Calculated properties

Formula	Space group	Theory	Result
Ba2AgPuO6	I4/m	r2SCAN+U	field gradient Vzz (Ag) 0.72 ×10²¹ V/m²; field gradient's asymmetry (Ag) 0.07; field gradient Vzz (Ba) -10.2 ×10²¹ V/m²; field gradient's asymmetry (Ba) 0.00; quadrupole coupling size (Ba) 58.0 MHz; highest NQR line (Ba) 29.0 MHz
KGe2V3O9	P63/mmc	r2SCAN+U	field gradient Vzz (K) -3.34 ×10²¹ V/m²; field gradient's asymmetry (K) 0.03; quadrupole coupling size (K) 4.87 MHz; highest NQR line (K) 2.44 MHz; field gradient Vzz (Ge) 3.36 ×10²¹ V/m²; field gradient's asymmetry (Ge) 0.15
CsRb(BH4)2	#166	r²SCAN	field gradient Vzz (Cs) -2.32 ×10²¹ V/m²; field gradient's asymmetry (Cs) 0.00; quadrupole coupling size (Cs) 0.193 MHz; highest NQR line (Cs) 0.041 MHz; field gradient Vzz (Rb) 2.13 ×10²¹ V/m²; field gradient's asymmetry (Rb) 0.00
BaAu6Bi2	Immm	r2SCAN+rVV10	field gradient Vzz (Ba) -6.73 ×10²¹ V/m²; field gradient's asymmetry (Ba) 0.66; quadrupole coupling size (Ba) 38.4 MHz; highest NQR line (Ba) 20.5 MHz; field gradient Vzz (Bi) 42.0 ×10²¹ V/m²; field gradient's asymmetry (Bi) 0.50
BaPd9Ge2	#141	r²SCAN	field gradient Vzz (Ba) 1.67 ×10²¹ V/m²; field gradient's asymmetry (Ba) 0.00; quadrupole coupling size (Ba) 9.54 MHz; highest NQR line (Ba) 4.77 MHz; field gradient Vzz (Ge) 7.35 ×10²¹ V/m²; field gradient's asymmetry (Ge) 0.42
CsPt2B2	#12	r²SCAN	field gradient Vzz (Cs) -22.5 ×10²¹ V/m²; field gradient's asymmetry (Cs) 0.01; quadrupole coupling size (Cs) 1.87 MHz; highest NQR line (Cs) 0.400 MHz; field gradient Vzz (B) 2.52 ×10²¹ V/m²; field gradient's asymmetry (B) 0.31
RbBaNpS4	#107	r2SCAN+rVV10	field gradient Vzz (Rb) -0.91 ×10²¹ V/m²; field gradient's asymmetry (Rb) 0.07; quadrupole coupling size (Rb) 2.95 MHz; highest NQR line (Rb) 1.48 MHz; field gradient Vzz (Ba) -4.48 ×10²¹ V/m²; field gradient's asymmetry (Ba) 0.04
ZrTi2Ga	P4/mmm	r²SCAN	field gradient Vzz (Zr) 0.85 ×10²¹ V/m²; field gradient's asymmetry (Zr) 0.00; quadrupole coupling size (Zr) 3.63 MHz; highest NQR line (Zr) 1.09 MHz; field gradient Vzz (Ti) -2.43 ×10²¹ V/m²; field gradient's asymmetry (Ti) 0.25